Calculated properties

hydrogenated amorphous SiCN with 39 atomic percent hydrogen (simulated as Si36N22C28H54), reaction Si-CH3 + H2S → Si-SH + CH4 of one molecule with one Si-CH3 bond, scission of one 1.87 Å bond chosen for its low-lying transition state, with 1 N and 3 C around the attacked silicon and 3 H and 1 Si around the leaving carbon, whose other bonds lie 111°, 111° and 112° from it by PBE0-D3(BJ) on r²SCAN+rVV10 geometries (remark: the glass is a bond-switching model) → calculated Eg(Γ) before the molecule arrives 5.39 eV, calculated HOMO–LUMO gap of the reactant-complex cell at Γ 5.41 eV, calculated Eg(Γ) of the product cell 5.39 eV
SiO2 (amorphous, ordinary density, from bond switching), reaction Si-O + NH3 → Si-NH2 + H-O of one molecule with one Si-O bond, site selected as typical, Si–O distance 1.61 Å, first shell of 4 O for the attacked Si and 2 Si for the leaving O, Si–O–Si = 146° by PBE0-D3(BJ) on r²SCAN+rVV10 geometries (remark: the glass is a bond-switching model) → calculated Eg(Γ) before the molecule arrives 8.31 eV, calculated HOMO–LUMO gap of the reactant-complex cell at Γ 7.75 eV, calculated supercell bandgap at the Γ point in the transition state 7.19 eV, calculated Eg(Γ) of the product cell 7.93 eV
TiO2 with an amorphous structure, reaction Ti-O + H2O → Ti-OH + H-O of one molecule with one Ti-O bond, single 1.92 Å bond picked for low TS energy, attacked Ti 5-fold coordinated by O, leaving O 3-fold coordinated by Ti with its other bonds at 105° and 114° to this one by PBE0-D3(BJ) on r²SCAN+rVV10 geometries (remark: a learned potential made the glass; the attacked bond doesn't fully break) → calculated supercell bandgap at the Γ point in the transition state 4.97 eV, calculated Eg(Γ) of the product cell 4.97 eV
Si3N4 with an amorphous structure, reaction Si-N + HCl → Si-Cl + H-N of one molecule with one Si-N bond, for cleavage of one 1.66 Å bond chosen for its low final-state energy, with attack on Si bound to 4 N and the leaving N bridging 3 Si at 113° and 121° to the cleaved bond by PBE0-D3(BJ) on r²SCAN+rVV10 geometries (remark: a learned potential made the glass; the molecule splits at another bond first; the attacked bond doesn't fully break) → calculated Eg(Γ) of the product cell 5.30 eV
Al3O3N with an amorphous structure, reaction Al-O + H2O → Al-OH + H-O of one molecule with one Al-O bond, one representative scissile bond of 1.72 Å making angles of 109° and 144° at O, first shells: 3 O and 1 N around the attacked Al, 3 Al around the leaving O by PBE0-D3(BJ) on r²SCAN+rVV10 geometries (remark: a learned potential made the glass; the attacked bond doesn't fully break) → calculated supercell bandgap at the Γ point in the transition state 5.48 eV, calculated Eg(Γ) of the product cell 5.46 eV
amorphous SiO_x network with stoichiometry x = 1.5 (represented by Si44O66), reaction Si-Si + NH3 → Si-NH2 + H-Si of one molecule with one Si-Si bond, attack at Si bearing 2 O and 2 Si, leaving Si bearing 2 O and 2 Si at 101°, 105° and 125° to the reacting bond, one 2.42 Å bond chosen for low transition-state energy by PBE0-D3(BJ) on r²SCAN+rVV10 geometries (remark: the glass is a bond-switching model; the search may have missed a lower form) → calculated supercell bandgap at the Γ point in the transition state 3.14 eV
a-SiC:H with 42 at.% H (modeled as Si40C44H60), reaction Si-C + H2O → Si-OH + H-C of one molecule with one Si-C bond, one representative site: d(Si–C) = 1.86 Å, attacked Si neighbors 1 H + 3 C, leaving C neighbors 4 Si, ∠Si–C–Si = 95°, 104°, 109° from this bond by PBE0-D3(BJ) on r²SCAN+rVV10 geometries (remark: the glass is a bond-switching model) → calculated Eg(Γ) before the molecule arrives 4.47 eV, calculated HOMO–LUMO gap of the reactant-complex cell at Γ 4.46 eV, calculated supercell bandgap at the Γ point in the transition state 4.43 eV, calculated Eg(Γ) of the product cell 4.47 eV
p-OSG (SiCOH) with 2 CH3 per 3 Si (cell composition Si27C18O45H54), reaction Si-CH3 + NH3 → Si-NH2 + CH4 of one molecule with one Si-CH3 bond, one bond chosen as representative, 1.84 Å long, coordination 3 O + 1 C at the attacked Si and 3 H + 1 Si at the leaving C, angles to the bond at that C 109°, 111°, 112° by r²SCAN+rVV10 (remark: the glass is a bond-switching model) → calculated Eg(Γ) before the molecule arrives 6.22 eV, calculated HOMO–LUMO gap of the reactant-complex cell at Γ 5.28 eV, calculated supercell bandgap at the Γ point in the transition state 4.20 eV, calculated Eg(Γ) of the product cell 5.45 eV
amorphous Al2SiO5, reaction Si-O + H2O → Si-OH + H-O of one molecule with one Si-O bond, at one 1.66 Å bond picked as typical, with the attacked Si bonded to 4 O, and the leaving O to 1 Si and 2 Al at angles of 106° and 116° to the bond by PBE0-D3(BJ) on r²SCAN+rVV10 geometries (remark: a learned potential made the glass; the attacked bond doesn't fully break) → calculated Eg(Γ) of the product cell 6.53 eV
amorphous SiOCN with 11% H (modelled as Si40O40N18C10H14), reaction Si-C + NH3 → Si-NH2 + H-C of one molecule with one Si-C bond, at one 1.98 Å bond picked for a low transition state and for a low product, with the attacked Si bonded to 2 O, 1 N and 1 C, and the leaving C to 2 H and 2 Si at angles of 97°, 109° and 140° to the bond by PBE0-D3(BJ) on r²SCAN+rVV10 geometries (remark: the glass is a bond-switching model) → calculated Eg(Γ) before the molecule arrives 6.46 eV, calculated HOMO–LUMO gap of the reactant-complex cell at Γ 6.44 eV, calculated supercell bandgap at the Γ point in the transition state 4.92 eV, calculated Eg(Γ) of the product cell 6.53 eV
Hf2Si2O5N2 with an amorphous structure, reaction Hf-N + H2O → Hf-OH + H-N of one molecule with one Hf-N bond, at one Hf–N bond taken as typical, 2.08 Å long and at 106° and 122° to the leaving atom's other bonds, attacked Hf coordinated to 5 O and 2 N, leaving N to 1 Si and 2 Hf by PBE0-D3(BJ) on r²SCAN+rVV10 geometries (remark: a learned potential made the glass) → calculated Eg(Γ) before the molecule arrives 5.32 eV, calculated HOMO–LUMO gap of the reactant-complex cell at Γ 5.30 eV
amorphous CaMgSi2O6, reaction Si-O + H2O → Si-OH + H-O of one molecule with one Si-O bond, at one 1.59 Å bond picked as typical, with the attacked Si bonded to 4 O, and the leaving O to 1 Si and 2 Ca at angles of 129° and 130° to the bond by PBE0-D3(BJ) on r²SCAN+rVV10 geometries (remark: a learned potential made the glass; the attacked bond doesn't fully break) → calculated Eg(Γ) of the product cell 6.66 eV